Relaxed structures from a DFT study of the aqueous cleavage of the Si-O bond of Si(OSiH3)2F-OSiH3 (a cluster model of SiO2) by water (helped by acetic acid); 3 further explicit waters

They can include metastable forms and fragments. Learned potentials proposed many of the starting structures.

The reactants' complex (2 C, 1 F, 21 H, 9 O and 4 Si atoms, singlet), relaxed in B3LYP-D4 in a continuum of water:
37
pbc="F F F"
F -2.314 0.966 -2.494
Si -1.259 0.457 -1.393
O 0.192 0.434 -2.102
Si 1.275 -0.609 -2.833
O -1.299 1.515 -0.176
Si -1.609 3.085 0.292
O -1.694 -1.001 -0.906
Si -2.682 -2.264 -0.509
O 1.895 2.731 -1.394
C 1.403 -3.499 0.216
C 0.963 -2.164 0.742
O 1.423 -1.098 0.339
O 0.013 -2.237 1.654
O 2.164 1.472 1.09
O 0.59 1.973 3.221
O -1.074 -0.009 2.392
H 1.203 -0.361 -4.292
H 2.627 -0.287 -2.337
H 0.899 -2.007 -2.542
H -0.325 3.796 0.461
H -2.431 3.742 -0.749
H -2.34 3.021 1.575
H -1.908 -3.514 -0.655
H -3.841 -2.27 -1.431
H -3.145 -2.097 0.886
H 1.123 1.81 4.014
H 1.47 3.603 -1.405
H 2.345 -3.403 -0.336
H 0.622 -3.873 -0.467
H 1.504 -4.224 1.035
H 1.226 2.122 -1.755
H 1.846 0.575 0.854
H 2.066 1.996 0.264
H 1.218 1.872 2.456
H -0.465 0.667 2.79
H -1.351 0.399 1.554
H -0.33 -1.318 1.942

The products' complex (2 C, 1 F, 21 H, 9 O and 4 Si atoms, singlet), relaxed in B3LYP-D4 in a continuum of water:
37
pbc="F F F"
F 1.949 -0.989 2.337
Si 0.623 -0.474 1.584
O -0.613 -1.091 2.402
Si -2.168 -1.569 2.664
O 0.713 -1.01 0.073
Si 0.122 -1.925 -1.169
O -2.224 0.495 -0.396
Si -3.657 -0.095 -0.975
O 1.556 2.474 -0.388
C 4.265 -1.461 -0.992
C 3.438 -0.24 -1.27
O 2.766 -0.077 -2.28
O 3.48 0.657 -0.291
O 0.583 1.142 1.681
O -1.981 2.207 1.624
O -0.474 1.908 -2.018
H -3.021 -0.378 2.881
H -2.657 -2.335 1.496
H -2.176 -2.424 3.872
H 1.178 -2.877 -1.58
H -1.065 -2.677 -0.7
H -0.244 -1.055 -2.303
H -4.393 0.944 -1.742
H -4.521 -0.565 0.136
H -3.324 -1.222 -1.874
H 1.715 3.428 -0.325
H 0.817 2.341 -1.049
H 4.375 -2.066 -1.9
H 3.749 -2.056 -0.22
H 5.249 -1.179 -0.592
H -2.229 1.138 0.37
H -1.06 1.921 1.817
H 0.984 1.696 0.95
H 2.825 1.398 -0.454
H -2.495 1.951 2.405
H -0.982 2.682 -2.306
H -1.102 1.38 -1.469

An intermediate (2 C, 1 F, 21 H, 9 O and 4 Si atoms, singlet), relaxed in B3LYP-D4 in a continuum of water:
37
pbc="F F F"
F -2.186 0.156 -1.821
Si -1.186 0.6 -0.492
O 0.148 -0.109 -1.151
Si 0.491 -0.971 -2.512
O -1.473 2.206 -0.713
Si -2.288 3.121 -1.817
O -2.114 -0.287 0.567
Si -3.506 -1.159 0.295
O 1.569 2.998 0.384
C 2.778 -2.707 0.694
C 1.749 -1.879 1.398
O 1.828 -0.649 1.501
O 0.734 -2.555 1.882
O 3.393 1.028 -0.046
O -0.129 1.117 0.98
O -1.087 -1.095 3.009
H 0.213 -0.175 -3.732
H 1.934 -1.299 -2.463
H -0.294 -2.228 -2.555
H -1.767 2.889 -3.186
H -3.74 2.825 -1.783
H -2.069 4.538 -1.444
H -3.26 -2.28 -0.64
H -4.584 -0.286 -0.22
H -3.9 -1.701 1.615
H 0.467 1.909 0.759
H 2.317 2.381 0.169
H 3.692 -2.126 0.527
H 2.361 -3.01 -0.281
H 2.993 -3.622 1.263
H 1.345 3.435 -0.452
H 2.947 0.353 0.516
H 4.27 1.149 0.348
H 0.498 0.413 1.294
H -0.713 -0.377 3.543
H -1.483 -0.656 2.223
H 0.053 -1.947 2.341

An intermediate (2 C, 1 F, 21 H, 9 O and 4 Si atoms, singlet), relaxed in B3LYP-D4 in a continuum of water:
37
pbc="F F F"
F 2.479 0.358 0.01
Si 0.977 0.547 0.722
O 1.559 0.797 2.239
Si 3.023 0.944 2.988
O 0.547 1.856 -0.186
Si 0.01 3.392 0.117
O -0.79 0.737 1.651
Si -0.992 0.837 3.319
O -2.788 0.474 0.119
C 0.757 -2.95 -4.153
C 0.298 -2.296 -2.885
O 1.262 -2.076 -2.016
O -0.876 -1.976 -2.673
O -1.369 0.835 -2.217
O 0.482 -0.941 0.211
O -1.956 -2.125 -0.084
H 3.787 2.075 2.411
H 2.745 1.206 4.418
H 3.805 -0.307 2.851
H 0.457 3.827 1.46
H -1.469 3.436 0.043
H 0.583 4.278 -0.921
H -0.418 2.094 3.84
H -0.402 -0.34 3.987
H -2.46 0.841 3.52
H -2.399 0.712 -0.76
H -2.777 -0.509 0.098
H -0.1 -3.211 -4.785
H 1.418 -2.252 -4.691
H 1.35 -3.847 -3.918
H -1.637 0.67 1.049
H -0.567 1.148 -1.76
H -1.199 -0.113 -2.382
H -0.427 -1.281 0.373
H 0.933 -1.622 -1.174
H -2.188 -3.022 0.198
H -1.66 -2.196 -1.019
